At the DFT-PBEsol level, the Pd_Se (q = 0) defect in PdSe (R3m) (supercell of 30 atoms) shows a density of states within about 0.4 eV of the Fermi level of 0.504 states/eV per atom.